When trigonal Al$_{2}$Pd$_{3}$Hf (space group P$\bar{3}$m1, No. 164) is calculated with SevenNet-0 (machine-learned potential) (remark: without LO-TO splitting), the maximum zone-center phonon frequency (no LO-TO splitting) is 310 1/cm. We ran HSE06 hybrid DFT on a (100) slab of Ni$_{2}$PdCoFe$_{2}$ (thickness ≈ 11 Å, indices referred to the ordered cell, Mn substituted for the outermost Ni) and found that its DOS within ~0.2 eV of E$_{F}$ is 0.287 states/eV per atom, its electron spin polarization in an energy window around E$_{F}$ is -17.56 % and its max. atomic spin moment m$_{s}$ is 4.247 μ_B. We ran GGA-PBEsol on a neutral $\mathrm{V_{S}}$ center (next to 2 Sn and 1 Ti) in a sheet of TaSn$_{2}$TiS$_{8}$ (supercell of 36 atoms) and found that its DOS within ~0.4 eV of E$_{F}$ is 0.158 states/eV per atom. We ran optB86b-vdW on the (11$\bar{2}$0) rhombohedral IrKS$_{2}$ surface (space group R$\bar{3}$m, No. 166) (7.4 Å thick film) and found that its ionisation energy is 3.76 eV. When cubic TiInAg$_{3}$Se$_{4}$ (space group P$\bar{4}$3m, No. 215) is calculated with SCAN, the effective mass of electrons is 1.20 mₑ. We ran GGA-PBEsol on trigonal RuMo$_{3}$C$_{2}$N$_{2}$ (space group P$\bar{3}$m1, No. 164) and found that its DOS within ~0.4 eV of E$_{F}$ is 0.562 states/eV per atom. We ran r2SCAN meta-GGA on FeRh2S4 (space group I41/amd) and found that its DOS within ~0.4 eV of E$_{F}$ is 0.607 states/eV per atom. We ran HSEsol on the (110) surface of V2Pt3 (space group I4/mmm) (5.7 Å film) and found that its computed band-gap energy is 0.00 eV. We ran N12 on the (11$\bar{2}$0) rhombohedral HgCd$_{4}$S$_{4}$Se surface (space group R3m, No. 160) (6.2 Å thick film) and found that its electron affinity (EA) is 3.94 eV. When the (10-10) surface of YAgAl4Ge2 (space group R-3m) (3.6 Å film) is calculated with r2SCAN meta-GGA, the surface energy σ is 1.20 J m-2. We ran HSE06 hybrid DFT on the (10-11) surface of Mg2Rh3Ge2 (space group R-3m) (10.9 Å film) and found that its E$_{vac}$ − E$_{F}$ is 4.12 eV. We ran DFT-LDA on a neutral Se vacancy (next to 6 Ca) in Ca4LaSe5 (space group I4/mmm) (30-atom cell) and found that its DOS within ~0.4 eV of E$_{F}$ is 0.227 states/eV per atom.